{"formula": "Sr2NbN3", "sg": "C2/c, No. 15", "xc": "DFT (LDA)", "remark": "doubtful: it includes the strain energy of another functional's geometry", "E_form [eV/atom]": -1.32}
{"formula": "GeAsSe", "case": "P substitutional on As in a sheet, 1 in 12", "xc": "DFT-r2SCAN", "electron affinity [eV]": 4.07}
{"formula": "NaMg2AlS4", "sg": "I-42m, No. 121", "case": "(100) slab, 9.0 Å film", "xc": "DFT-HSE06", "electron affinity [eV]": 3.61}
{"formula": "FrK2H3", "sg": "P-3m1, No. 164", "case": "(11-20) slab, 4.1 Å film", "xc": "DFT-HSE06", "theoretical E_gap [eV]": 3.24}
{"formula": "KNa2LaCl6", "sg": "R3, No. 146", "xc": "PBE0", "theoretical widest band gap in the vicinity of the Fermi level [eV]": 7.538, "theoretical occupied-unoccupied gap [eV]": 7.538}
{"formula": "Cs2AgPbCl6", "sg": "I4/m, No. 87", "case": "neutral Pb vacancy, 40-atom cell, from the pure elements", "xc": "PET-MAD-S 1.6 (machine-learned potential)", "formation energy E_f [eV]": 3.99}
{"formula": "Ti2Ru3Ga", "sg": "P-3m1, No. 164", "xc": "SOGGA", "DOS within ~0.4 eV of EF [states/eV per atom]": 0.588}
{"formula": "SrPtCuGa2", "sg": "Cmme", "case": "Sn substituting for Ga (5-fold site), 1 in 12", "xc": "r²SCAN+rVV10", "DOS within ~0.4 eV of EF [states/eV per atom]": 0.449}
{"formula": "TaAg3", "sg": "P4/mmm, No. 123", "xc": "DFT-r2SCAN", "mean atomic volume [A^3/atom]": 17.7}
{"formula": "Ca2Cu3ZnGa4", "sg": "P-4m2, No. 115", "case": "neutral Ga on the Cu site (4-fold site), 30-atom cell", "xc": "DFT-r2SCAN", "DOS within ~0.4 eV of EF [states/eV per atom]": 0.364}
{"formula": "BiSbSeTe2", "sg": "R3m, No. 160", "case": "ultrathin sheet, 1 layer", "xc": "rev-vdW-DF2", "theoretical E_gap [eV]": 0.80}
{"formula": "LiSc2RuO6", "sg": "P21/c", "case": "Ti substituting for Sc, 1 in 8", "xc": "DFT-r2SCAN", "remark": "not the ground state", "theoretical widest band gap in the vicinity of the Fermi level [eV]": 0.625, "theoretical occupied-unoccupied gap [eV]": 0.000}